With optB86b-vdW, we obtain for Mg2ZnO3 [C2/c] (remark: doubtful: it includes the strain energy of another functional's geometry) a formation energy of -2.49 eV per atom. Calculations on Sn3TiS6Te2 [No. 156] with HSE06+D3(BJ) yield a formation energy of -0.67 eV per atom. With optB88-vdW, we obtain for ZrVCu [Imma] (remark: doubtful: it includes the strain energy of another functional's geometry) a formation energy of -0.01 eV per atom. Calculations on 3R beta-CuCNS [No. 160] with DFT-r2SCAN yield a formation energy of 0.10 eV per atom. Calculations on TiCu2Al3 [P4/mmm] with PET-OMat-S (machine-learned potential) yield a formation energy of -0.28 eV per atom. With r²SCAN+D3(BJ)-ATM, we obtain for ZnHf2N [No. 166] a formation energy of -1.07 eV per atom. Calculations on In4As3Sb [R3m] with rev-vdW-DF2 yield a formation energy of -0.15 eV per atom. Calculations on ZnCaOSe [No. 186] with SevenNet-0+D3(BJ) (machine-learned potential) yield a formation energy of -1.86 eV per atom. Calculations on ZnAu2Pd2 [No. 139] with optB88-vdW yield a formation energy of -0.30 eV per atom. With DFT-HSE06, we obtain for Rb3O4F [No. 139] a formation energy of -1.01 eV per atom. Calculations on MnPtNi2 [P4/mmm] with SevenNet-0 (machine-learned potential) yield a formation energy of -0.17 eV per atom. Calculations on Pt2InSi2 [No. 12] with DFT-PBEsol yield a formation energy of -0.54 eV per atom. Calculations on Al2Hg2MgBa [No. 164] with DFT-HSE06 yield a formation energy of -0.30 eV per atom. Calculations on Cd2Na2Cs2Te3Se [No. 5] with DFT (LDA) (remark: doubtful: it includes the strain energy of another functional's geometry) yield a formation energy of -0.83 eV per atom. With DFT-r2SCAN, we obtain for CrB3 [No. 166] a formation energy of -0.20 eV per atom. Calculations on AuZnSrBa3 [No. 25] with DFT-PBEsol yield a formation energy of -0.22 eV per atom.